* In$_{3}$PSb$_{2}$ in P3m1: r²SCAN+SOC (remark: doubtful: it includes the strain energy of another functional's geometry) formation energy per atom -0.24 eV/atom
* rutile SnO2 in P42/mnm: r²SCAN (remark: doubtful: it includes the strain energy of another functional's geometry) formation energy per atom -1.89 eV/atom [experiment: formation enthalpy = -580.7 kJ/mol (tetragonal, 298 K)]
* ordered Si$_{0.5}$Ge$_{0.25}$Sn$_{0.25}$ in P3m1: SevenNet-l3i5 (machine-learned potential) formation energy per atom 0.10 eV/atom
* SnVS$_{4}$ in P3m1, FM: PBE+D3(BJ) formation energy per atom -0.65 eV/atom
* NbTiZrN$_{3}$ in Imm2: GGA-PBE formation energy per atom -1.52 eV/atom
* ordered Hg$_{0.5}$Zn$_{0.5}$Se in P3m1, ordered P3m1 structure with 38% unlike-atom pairs: PET-MAD-S 1.6 (machine-learned potential) formation energy per atom -0.53 eV/atom
* ReAuCuCl$_{6}$ in R3: rev-vdW-DF2 formation energy per atom -0.52 eV/atom
* Ta3Ti2C5 in C2/m: r²SCAN formation energy per atom -0.92 eV/atom
* Hf$_{3}$Ta$_{5}$C$_{8}$ in R$\bar{3}$m: GGA-PBEsol formation energy per atom -0.84 eV/atom
* ScI3 in P-31m: PBE+D3(BJ) formation energy per atom -1.59 eV/atom [experiment: ScI3 (R-3): formation enthalpy = -531.7 kJ/mol (298 K)]
* Sb$_{2}$AlNP$_{2}$ in P3m1: GGA-PBE (remark: doubtful: it includes the strain energy of another functional's geometry) formation energy per atom 0.23 eV/atom
* AgMnTi₂F₁₁ in C2/m: PBE+U formation energy per atom -3.24 eV/atom
* Hg$_{2}$CdSe$_{3}$ in C222: GGA-PBEsol (remark: doubtful: it includes the strain energy of another functional's geometry) formation energy per atom -0.31 eV/atom
* ordered Mo$_{0.5}$W$_{0.5}$Te$_{2}$, 2D form: MACE-MPA-0 (machine-learned potential) formation energy per atom -0.22 eV/atom
* tau-AlMn in P4/mmm: PET-OMat-S (machine-learned potential) formation energy per atom -0.30 eV/atom [experiment: AlMn (phase not stated): formation enthalpy = -43.4 kJ/mol]
* ordered Hf$_{0.5}$Zr$_{0.5}$O$_{2}$ in Pc: GGA-PBE (remark: doubtful: it includes the strain energy of another functional's geometry) formation energy per atom -3.45 eV/atom
* ordered Sr$_{0.5}$Ca$_{0.5}$PbS$_{3}$ in I$\bar{4}$2m: GGA-PBEsol formation energy per atom -0.84 eV/atom
* Li$_{2}$SbAsO$_{6}$ in R$\bar{3}$, ordered R$\bar{3}$ structure with 100% unlike-atom pairs: SCAN formation energy per atom -1.82 eV/atom
* HAsSe$_{3}$ in R$\bar{3}$: PBE+D3(BJ) formation energy per atom 0.23 eV/atom
* Sn$_{2}$LaSrO$_{6}$ in R32: GGA-PBE formation energy per atom -2.26 eV/atom
* CoIn$_{2}$F$_{4}$ in I4/mmm: r²SCAN formation energy per atom -1.89 eV/atom
* ordered Sn$_{0.5}$Ge$_{0.5}$O$_{2}$ in P321: MACE-MPA-0 (machine-learned potential) formation energy per atom -1.59 eV/atom
* rocksalt TiN in Fm$\bar{3}$m: PET-MAD-S 1.6 (machine-learned potential) formation energy per atom -1.99 eV/atom [experiment: formation enthalpy = -336 kJ/mol, or -1.74 eV/atom (NaCl type, 298 K)]
* GaAl2BSb4 in Pmm2: DFT-LDA formation energy per atom 0.08 eV/atom